Computed values

r2SCAN with HSE06 band edges gives Pb on Al's site in YAl3N4 in Cm (an ordered alloy, on the 2a site with 4 N neighbours at a mean 1.96 Å, in the growth that favours it most, with chemical potentials relative to the elements of 0 eV for Pb and -2.23 eV for Al) (remark: the host itself is unstable; the chemical potentials are unsure; not checked against measurements) a formation energy with Fermi level at valence band top (charge +1) of 0.58 eV, a formation energy with Fermi level at valence band top (charge 0) of 2.54 eV, a formation energy with Fermi level at valence band top (charge -1) of 4.58 eV, a formation energy with Fermi level at valence band top (charge -2) of 8.24 eV and a formation energy with Fermi level in mid gap of 2.43 eV.
r2SCAN with HSE06 band edges predicts that a tungsten-for-gallium substitution (WGa) in GaAl3P4 in P-43m, cubic (alloy with ordered site occupancies, growth conditions best suited to forming the defect, μ_W − μ_W(elemental) = 0 eV, μ_Ga − μ_Ga(elemental) = -0.21 eV) (remark: not checked against measurements) has a formation energy with Fermi level at valence band top (charge +2) of 1.63 eV, a formation energy with Fermi level at valence band top (charge +1) of 1.72 eV, a formation energy with Fermi level at valence band top (charge 0) of 3.33 eV, a formation energy with Fermi level at valence band top (charge -1) of 5.49 eV, a formation energy with Fermi level at valence band top (charge -2) of 8.44 eV and a formation energy with Fermi level in mid gap of 2.87 eV.